First-principles data

r2SCAN+rVV10 predicts that a Pb(110)/PbSe(110) stack has a minimum atom–atom distance between film and substrate of 2.94 Å and a dipole potential step across the interface of -0.244 eV.

r2SCAN+rVV10 gives a K(110)/CoSb3(110) stack a minimum atom–atom distance between film and substrate of 3.20 Å.

r2SCAN+rVV10 gives a Ni2In3(0001)/AlNbO4(20-1) stack a minimum atom–atom distance between film and substrate of 2.17 Å and a dipole potential step across the interface of 0.462 eV.

r2SCAN+rVV10 gives a V2AlC(0001)/c-BN(110) stack a minimum atom–atom distance between film and substrate of 1.98 Å and a dipole potential step across the interface of -0.485 eV.

r2SCAN+rVV10 predicts that a Cu2SnTe3(010)/GeAsSe(001) stack has a minimum atom–atom distance between film and substrate of 3.38 Å and a dipole potential step across the interface of 0.0401 eV.

r2SCAN+rVV10 predicts that Im-3m W(100) on I23 Bi12GeO20(100) has a minimum atom–atom distance between film and substrate of 1.82 Å.

r2SCAN+rVV10 gives a TiN(100)/PtGeSe(010) stack a minimum atom–atom distance between film and substrate of 2.65 Å and a dipole potential step across the interface of -2.44 eV.

r2SCAN+rVV10 gives Fm-3m PaN(110) on Pnma LaLuO3(001) a minimum atom–atom distance between film and substrate of 2.15 Å and a dipole potential step across the interface of 1.01 eV.